formula	symmetry	functional	result
WMoC	No. 14	r²SCAN	average volume of tungsten atoms by Bader partitioning 14.4 Å³; average volume of molybdenum atoms by Bader partitioning 13.7 Å³; average volume of carbon atoms by Bader partitioning 9.2 Å³
Ni5RhZn6	No. 65	r²SCAN	average volume of nickel atoms by Bader partitioning 12.1 Å³; average volume of rhodium atoms by Bader partitioning 16.1 Å³; average volume of zinc atoms by Bader partitioning 11.0 Å³
LiBiB2O5	C2/c	r²SCAN	average volume of lithium atoms by Bader partitioning 3.3 Å³; average volume of bismuth atoms by Bader partitioning 19.3 Å³; average volume of boron atoms by Bader partitioning 1.7 Å³; average volume of oxygen atoms by Bader partitioning 16.3 Å³
NH4Zr2(PO4)3	R3c	r²SCAN	average volume of nitrogen atoms by Bader partitioning 15.1 Å³; average volume of hydrogen atoms by Bader partitioning 3.0 Å³; average volume of zirconium atoms by Bader partitioning 10.0 Å³; average volume of phosphorus atoms by Bader partitioning 2.8 Å³; average volume of oxygen atoms by Bader partitioning 17.0 Å³
Cs2AgCaF6	No. 123	r²SCAN	average volume of cesium atoms by Bader partitioning 31.8 Å³; average volume of silver atoms by Bader partitioning 14.5 Å³; average volume of calcium atoms by Bader partitioning 11.5 Å³; average volume of fluorine atoms by Bader partitioning 15.0 Å³
BaIr2Zn3	Cmcm	r²SCAN	average volume of barium atoms by Bader partitioning 26.1 Å³; average volume of iridium atoms by Bader partitioning 22.9 Å³; average volume of zinc atoms by Bader partitioning 14.9 Å³
Ca2MnSbO6	No. 2	r2SCAN+U	average volume of calcium atoms by Bader partitioning 11.4 Å³; average volume of manganese atoms by Bader partitioning 7.9 Å³; average volume of antimony atoms by Bader partitioning 8.8 Å³; average volume of oxygen atoms by Bader partitioning 13.0 Å³
C14H11GdN2O11	No. 2	r2SCAN+rVV10	average volume of nitrogen atoms by Bader partitioning 12.6 Å³; average volume of hydrogen atoms by Bader partitioning 3.1 Å³; average volume of gadolinium atoms by Bader partitioning 13.9 Å³; average volume of carbon atoms by Bader partitioning 8.4 Å³; average volume of oxygen atoms by Bader partitioning 15.8 Å³
RbOsHBr6	No. 1	r2SCAN+rVV10	average volume of rubidium atoms by Bader partitioning 29.4 Å³; average volume of osmium atoms by Bader partitioning 15.4 Å³; average volume of hydrogen atoms by Bader partitioning 3.4 Å³; average volume of bromine atoms by Bader partitioning 34.5 Å³
Au6Zn8In	No. 148	r²SCAN	average volume of gold atoms by Bader partitioning 22.8 Å³; average volume of zinc atoms by Bader partitioning 14.1 Å³; average volume of indium atoms by Bader partitioning 17.6 Å³
YZr2Rh	No. 99	r²SCAN	average volume of yttrium atoms by Bader partitioning 17.7 Å³; average volume of zirconium atoms by Bader partitioning 22.7 Å³; average volume of rhodium atoms by Bader partitioning 25.8 Å³
Zr6FeAl2	No. 189	r²SCAN	average volume of zirconium atoms by Bader partitioning 18.5 Å³; average volume of iron atoms by Bader partitioning 21.6 Å³; average volume of aluminum atoms by Bader partitioning 25.1 Å³
Mg3O(CO3)2	No. 121	r²SCAN	average volume of magnesium atoms by Bader partitioning 4.8 Å³; average volume of carbon atoms by Bader partitioning 3.3 Å³; average volume of oxygen atoms by Bader partitioning 16.3 Å³
Hf8Pd3In	No. 123	r²SCAN	average volume of hafnium atoms by Bader partitioning 18.0 Å³; average volume of palladium atoms by Bader partitioning 22.4 Å³; average volume of indium atoms by Bader partitioning 25.8 Å³
YFe2Si3	No. 63	r²SCAN	average volume of yttrium atoms by Bader partitioning 15.3 Å³; average volume of iron atoms by Bader partitioning 12.5 Å³; average volume of silicon atoms by Bader partitioning 15.5 Å³
Cs6HI2Cl3	No. 12	r2SCAN+rVV10	average volume of cesium atoms by Bader partitioning 41.9 Å³; average volume of hydrogen atoms by Bader partitioning 29.8 Å³; average volume of iodine atoms by Bader partitioning 60.2 Å³; average volume of chlorine atoms by Bader partitioning 40.6 Å³
NaMnAm3Ti3O12	P1	r2SCAN+U	average volume of sodium atoms by Bader partitioning 8.2 Å³; average volume of manganese atoms by Bader partitioning 8.8 Å³; average volume of americium atoms by Bader partitioning 16.7 Å³; average volume of titanium atoms by Bader partitioning 6.8 Å³; average volume of oxygen atoms by Bader partitioning 12.4 Å³
AcWO4F	No. 12	r²SCAN	average volume of actinium atoms by Bader partitioning 21.6 Å³; average volume of tungsten atoms by Bader partitioning 12.0 Å³; average volume of oxygen atoms by Bader partitioning 19.0 Å³; average volume of fluorine atoms by Bader partitioning 18.6 Å³
SrEuCu2Sn4	Amm2	r²SCAN	average volume of strontium atoms by Bader partitioning 20.1 Å³; average volume of europium atoms by Bader partitioning 22.1 Å³; average volume of copper atoms by Bader partitioning 18.1 Å³; average volume of tin atoms by Bader partitioning 30.2 Å³
C11H12N2O3S	No. 2	r2SCAN+rVV10	average volume of carbon atoms by Bader partitioning 9.1 Å³; average volume of hydrogen atoms by Bader partitioning 5.1 Å³; average volume of oxygen atoms by Bader partitioning 17.9 Å³; average volume of nitrogen atoms by Bader partitioning 13.2 Å³; average volume of sulfur atoms by Bader partitioning 29.3 Å³
NbV2B	No. 63	r²SCAN	average volume of niobium atoms by Bader partitioning 15.5 Å³; average volume of vanadium atoms by Bader partitioning 11.3 Å³; average volume of boron atoms by Bader partitioning 12.0 Å³
RbAgMn2Br6	No. 15	r2SCAN+U+rVV10	average volume of rubidium atoms by Bader partitioning 26.8 Å³; average volume of silver atoms by Bader partitioning 24.4 Å³; average volume of manganese atoms by Bader partitioning 15.5 Å³; average volume of bromine atoms by Bader partitioning 40.2 Å³
Hf3Co2Ni	Cmmm	r²SCAN	average volume of hafnium atoms by Bader partitioning 14.2 Å³; average volume of cobalt atoms by Bader partitioning 17.6 Å³; average volume of nickel atoms by Bader partitioning 17.6 Å³
Pd2CuAu	No. 123	r²SCAN	average volume of palladium atoms by Bader partitioning 15.2 Å³; average volume of copper atoms by Bader partitioning 11.2 Å³; average volume of gold atoms by Bader partitioning 17.5 Å³